{"formula": "ordered Hf₀.₅Zr₀.₅O₂", "sg": "Pc", "case": "F_O-Al_Zr associate, polar orthorhombic phase, Hf and Zr in alternate (001) planes, charge -1, spin 1/2, on the O site with 1 Hf and 2 Zr at a mean 2.11 Å, about C1 symmetry, nucleus: F with 1 Al at 1.93 Å, 1 Hf at 2.42 Å and 1 Zr at 2.47 Å, part of the defect, 2.47 Å from the atom with the most spin", "xc": "HSE06", "Voronoi spin population of the atom [electrons]": 0.052, "site-projected net spin of s character (PAW sphere) [electrons]": 0.001, "p contribution to the site's PAW-sphere spin magnetisation [electrons]": 0.008}
{"formula": "low-k OSG Si-O scission by HF with HCl (aqueous, cluster model Si(CH₃)₂(OH)-OSi(OH)₃)", "case": "3 more waters included explicitly, 1 mol dm⁻³ etchant with its components already associated, proceeds associatively", "xc": "LC-ωPBE-D3(BJ)/SMD//B3LYP-D4", "remark": "this method missed its lab check", "free energy of the pre-reaction complex with respect to the isolated reactants at 25 °C [kJ/mol]": 3.3, "ΔG(separated reactants → TS1) for Si-F formation with 2 H transfers at 25 °C [kJ/mol]": 46.9, "free energy of the adduct intermediate relative to the isolated reactants at 25 °C [kJ/mol]": 46.1, "ΔG(TS2, Si–O cleavage + 2 H transfers) vs. separated reactants at 25 °C [kJ/mol]": 58.2, "relative free energy of the product complex (PC) at 25 °C, with the sum of the isolated reactants set to zero [kJ/mol]": -1.7}
{"formula": "ferroelectric orthorhombic hafnium(IV) oxide", "case": "Al_Hf, μ_tot(q = 0) = 1 μB, μ_tot(q = -1) = 0 μB", "xc": "HISS", "remark": "the same atoms are lower as another defect; such barriers missed their lab check, and real ones can be far lower", "electron capture barrier from Marcus theory (initial charge state 0) [eV]": 2.25, "classical hole capture barrier at charge -1 from the configuration coordinate diagram [eV]": 0.00, "ΔE_b for h⁺ capture (Marcus), initial charge state -1 [eV]": 0.00}
{"formula": "gaseous La(iPr-fmd)3", "case": "name: tris(N,N'-diisopropylformamidinato)lanthanum", "xc": "binary-encounter-Bethe (BEB) theory on Hartree-Fock orbitals with an ωB97M-V threshold", "remark": "not checked against measurements", "maximum total electron ionization cross section σ_max [Å²]": 70.9, "electron energy at the ionization cross section maximum [eV]": 76}
{"formula": "W(NtBu)2(NMe2)2 adsorbed on 4H-SiC(0001), with one H on each top Si atom", "case": "associative (non-dissociative) adsorption at 0.64 nm⁻²", "xc": "RPBE-D3//r2SCAN+rVV10", "remark": "not checked against measurements", "adsorbate binding energy E_b (more negative = stronger binding) [eV]": -0.68}
{"formula": "bare (100) surface of MgO", "case": "ordered monolayer of the phosphonic acid C8H19O3P (R-PO(OH)2 → RPO3H* + H*, R = octyl, H* on a surface anion), 2-molecule cell, 4.55 molecules/nm²", "xc": "rev-vdW-DF2", "remark": "this kind of calculation missed its lab check; such tilts were far too large; protons moved, so the layer isn't quite the equation's product; the molecules pull a cation off the surface, and may etch it", "average tail tilt angle from the surface normal [degrees]": 38}
{"formula": "aqueous TiF₃-OTi(OH)₃ + OH⁻ reaction (Ti–O cleavage, TiO₂ cluster model)", "case": "hydrolysis reaction, 3 additional explicit waters, etchant concentration 1 mol/L", "xc": "r2SCAN-D4/SMD//B3LYP-D4", "remark": "this method missed its lab check; rough, as its top isn't a saddle; the metal has fewer neighbors than in many solids, so may react far more easily than its film; the metal may hold too few waters; ωB97M-V's barriers on metals are below measured ones; forms with a further bridge, which can be much lower, were left out", "free energy of activation ΔG_act (25 °C, max. rise from reactants or any prior minimum) [kJ/mol]": 30.4, "log10(k_Eyring/s⁻¹) per bond at 25 °C with 1 mol/L etchant": 7.5}
{"formula": "third transition state (TS3) in the aqueous H₂O₂ oxidation of the Ge-Si bond of the GeH₂(SiH₃)-SiH₃ cluster model of SiGe", "case": "6 further explicit waters, etchant at 1 mol/L, multistep oxidation; at this point: Ge-O forms, O-O breaks and H transfer", "xc": "ωB97M-V/SMD//B3LYP-D4", "Wiberg bond index of the Ge–Si bond to the leaving group": 0.23, "q_IAO(central Ge) [e]": -0.36, "intrinsic atomic orbital (IAO) charge of the departing silicon [e]": 0.91, "Wiberg index for the partially formed Ge-O bond": 0.06}
{"formula": "tetragonal diplatinum silicide", "sg": "I4/mmm", "case": "free-standing [001] nanowire (d = 0.77 nm), Pt₁₂Si₆ per period, 18 atoms in total", "xc": "r2SCAN", "remark": "magnetic here, unlike the bulk, perhaps spuriously; another spin state competes", "largest local magnetic moment on any atom [μB]": 0.06, "min. on-site moment μ_min (negative if antiparallel to μ_max) [μB]": 0.00, "net total of the atom-resolved magnetic moments (18-atom cell) [μB]": 0.42}
{"formula": "amorphous In-Ga-Zn-O (In:Ga:Zn = 1:4:1)", "case": "O atom (neighbours Ga at 1.91 Å (which has 4 O), Zn at 1.98 Å (4 O), In at 2.12 Å (6 O), In at 2.24 Å (5 O)), quenched, defect-free, sample ID 7, 1 eV broadening applied, energy calibrant: measured ZnO peak", "xc": "r2SCAN with half a core hole", "remark": "not checked against measurements; a learned potential made the glass", "O K-edge absorption cross section at the 1st of 3 peaks [Mb]": 0.95, "O K-edge absorption cross section at the 2nd of 3 peaks [Mb]": 0.98, "peak absorption cross section σ_peak at the oxygen K edge (3rd peak out of 3) [Mb]": 1.31}
{"formula": "atomic Cl adsorbed on Al/Cu-terminated θ-CuAl2(101)", "xc": "RPBE//rev-vdW-DF2", "remark": "the same calculation in rev-vdW-DF2 missed its lab check", "adsorption energy ΔE_ads (exothermic negative) [eV]": -3.43, "formation energy (reference species: HCl(g), H₂(g)) [eV]": -1.22}
{"formula": "zincblende gallium monoarsenide", "case": "Ni_Ga, energetically preferred configuration in each charge state", "xc": "HSE06", "lowest diagonal component of the elastic dipole tensor in its principal axes, for charge state -2 and a Fermi level at the valence band edge (positive if it swells the crystal) [eV]": -3.7, "elastic dipole tensor, middle principal component, q = -2, E_F at VBM, positive if the defect expands the lattice [eV]": -0.7, "largest principal elastic dipole component, q = -2, Fermi level referenced to and set at the VBM (positive sign for lattice dilation) [eV]": -0.7}